First-principles data

amorphous Si3N4 surface with 4.3 NH2 nm⁻² and 4.3 NH nm⁻², reaction N-H* + MoCp2H2 → N-MoH2(C5H5)* + CpH (MoCp2H2 = bis(cyclopentadienyl)dihydridomolybdenum) at a full inhibitor layer of acetylacetone (enol) (bound by Hacac + NH2* → C5H7O2* + NH3; 3.4 per nm²), less one molecule per cell,, 1.16 nm² surface unit cell; rev-vdW-DF2//r²SCAN+rVV10 (remark: not checked against measurements; a spectator ligand has slipped on or left its metal; its edge-sharing tetrahedra may be unusually reactive; one patch of a glass that a learned potential made; the slab has a lower form); transition-state energy relative to the separated reactants: 2.62 eV; activation energy Ea referenced to the adsorbed state: 3.29 eV; transition-state energy difference between the inhibited and uninhibited surfaces (inhibited − uninhibited, each at its best site): 1.26 eV
gas-phase dissociative ionization e⁻ + MoO2Cl2(OMe2) → MoOCl2(OMe2)⁺ + O + 2 e⁻; B2GP-PLYP-D3(BJ)//ωB97X-D3(BJ) (remark: not checked against measurements); 0 K thermochemical limit for the reaction: 13.30 eV
3C-carborundum, Mn replacing Si, charge state +1, 2 unpaired electrons; HSE (remark: from a small supercell, whose images affect the defect strongly); Mn-C bond length (4 nearest C atoms): 1.91 Å; longitudinal force constant ΦL(Mn–C) for the 4 C atoms nearest to Mn: 9.2 eV/Å²
alpha-quartz silicon(IV) oxide (P3221, no. 154), Sn replacing Si complexed with a vacant Si site, charge 0, atom: Sn with 4 O at 1.91 to 2.02 Å, part of the defect; r²SCAN; ground-state q_Bader(Sn): 2.54 e